* triclinic ordered BiSbS0.5Te2.5 (P-1), neutral sulfur-on-antimony antisite, 30-site supercell: r2SCANh net spin moment of the cell 0.998 μB, largest spin moment on one atom 0.126 μB
* rhombohedral ordered Na0.5Li0.5NbO3 (R3), molybdenum substitutional on niobium (site 1 of 2), 1 in every 8 substituted: DFT (PBE) (remark: doubtful: the moment doesn't fit the electron count, so bands are partly filled on this k-mesh) net spin moment of the cell 0.778 μB, largest spin moment on one atom 0.520 μB